Simulation summary

V₂TiSi₂C₅ (space group P3m1, trigonal) (+1% (0001) biaxial strain, out-of-plane dimension fixed) was studied in r²SCAN, where its nearest-neighbor distance averaged over all atoms equals 1.925 Å, its shortest bond length from C to its first coordination sphere equals 1.865 Å and its maximum distance from C to its first-shell neighbors equals 2.108 Å.
Zr4AlSiC2 (space group P-6m2) (on the lattice of Zr4GaSiC2) was studied in r²SCAN, where its nearest-neighbor distance averaged over all atoms equals 2.455 Å and its average of the 12 shortest interatomic distances from the Al site equals 3.167 Å.
SrTa2As2O11 (space group Cm) (on the lattice of SrTa2V2O11) was studied in HSE06, where its nearest-neighbor distance averaged over all atoms equals 1.802 Å and its average of the 4 shortest interatomic distances from the As site equals 1.694 Å.
gamma''-NbNi3 (space group I4/mmm) (+1.5% biaxial strain in the (001) plane, other dimensions held) was studied in r²SCAN, where its nearest-neighbor distance averaged over all atoms equals 2.587 Å, its shortest bond length from Ni to its first coordination sphere equals 2.587 Å and its maximum distance from Ni to its first-shell neighbors equals 2.605 Å.
Within r²SCAN, NaBiTi2O6 (space group R3) (+2.4% biaxial strain in the (0001) plane, other dimensions held) is found to have a nearest-neighbor distance averaged over all atoms of 1.984 Å, a shortest bond length from Bi to its first coordination sphere of 2.280 Å and a maximum distance from Bi to its first-shell neighbors of 2.534 Å.
Within r²SCAN, YTi2Ge4 (space group Immm) (on the lattice of YSc2Ge4) is found to have a nearest-neighbor distance averaged over all atoms of 2.668 Å and an average of the 7 shortest interatomic distances from the Ti site of 2.762 Å.
Sn₃PtS₇Te (space group R3m, rhombohedral) (+3% strain along the [0001] axis, no transverse cell relaxation) was studied in HSE06, where its nearest-neighbor distance averaged over all atoms equals 2.502 Å, its shortest bond length from Sn to its first coordination sphere equals 2.578 Å and its maximum distance from Sn to its first-shell neighbors equals 2.862 Å.
Within r²SCAN, SnSi₄ (space group Imm2, orthorhombic) (in the unit cell of GeSi₄) is found to have a nearest-neighbor distance averaged over all atoms of 2.327 Å and an average of the 4 shortest interatomic distances from the Sn site of 2.495 Å.